First-principles data

1. rhombohedral Pt3Te8 (space group R-3), (2-1-13) facet: r2SCAN+rVV10 surface energy 0.5 J/m2
2. tetragonal Ta2NiRh2Ir3 (space group P-4m2), (112) facet, ISPIN = 1: r²SCAN surface energy 2.7 J/m2
3. Fe4Co (space group I4/mmm), (001) surface: r²SCAN surface energy 2.6 J/m2
4. orthorhombic ScGe2 (space group Cmcm), (041) facet: r²SCAN surface energy 1.2 J/m2
5. tetragonal NaLi5Cu4Be5Sn4SiS20 (space group I-4), (101) facet: r²SCAN (remark: may be polar) surface energy 0.6 J/m2
6. orthorhombic CuVS3 (space group C2221), (010) facet: r²SCAN surface energy 0.1 J/m2
7. monoclinic ScGa2RhO6 (space group P21/m), (100) facet: r²SCAN surface energy 0.7 J/m2
8. Ni35IrTe24 (space group Pm), (100) surface: r²SCAN surface energy 0.7 J/m2